Sr2Ag3Zn4Al (P-4m2) by r2SCAN → ε′(633 nm) -18, imaginary part of the dielectric function at 633 nm 14
CuPd6Nb (P4/mmm) by r2SCAN → ε′(633 nm) 6.9, imaginary part of the dielectric function at 633 nm 45
Al3Sc4 (P6/mmm) by r2SCAN → ε′(633 nm) -4.3, imaginary part of the dielectric function at 633 nm 22
CaMgZn (P21/c) by r2SCAN → ε′(633 nm) -16, imaginary part of the dielectric function at 633 nm 9.8
In2ZnAg4Ca (R-3m) by r2SCAN → ε′(633 nm) -13, imaginary part of the dielectric function at 633 nm 17
Pt6Y2B (P-3m1) by r2SCAN → ε′(633 nm) 8.3, imaginary part of the dielectric function at 633 nm 20
NbZrC2 (R-3m) by r2SCAN → ε′(633 nm) 4.2, imaginary part of the dielectric function at 633 nm 6.3
PdHf (Cmcm) by r2SCAN → ε′(633 nm) -2.8, imaginary part of the dielectric function at 633 nm 17
ZrTi2InN (P4/mmm) by r2SCAN → ε′(633 nm) 13, imaginary part of the dielectric function at 633 nm 21
Ga2PtIrCa (P4/nmm) by r2SCAN → ε′(633 nm) -4.5, imaginary part of the dielectric function at 633 nm 22
CuNi2Sr (R3m) by r2SCAN → ε′(633 nm) -2.5, imaginary part of the dielectric function at 633 nm 15
AgRh5Ca2Si2 (P4/mbm) by r2SCAN → ε′(633 nm) -5.0, imaginary part of the dielectric function at 633 nm 22
Ga2Pd4ScY (P-6m2) by r2SCAN → ε′(633 nm) -3.3, imaginary part of the dielectric function at 633 nm 9.1
AgMg2Ca (P4/nmm) by r2SCAN → ε′(633 nm) -17, imaginary part of the dielectric function at 633 nm 9.5
Ba2Ir12Si7 (P-6) by r2SCAN → ε′(633 nm) 2.9, imaginary part of the dielectric function at 633 nm 23
Ir2CuGa (Fm-3m) by r2SCAN → ε′(633 nm) 0.74, imaginary part of the dielectric function at 633 nm 14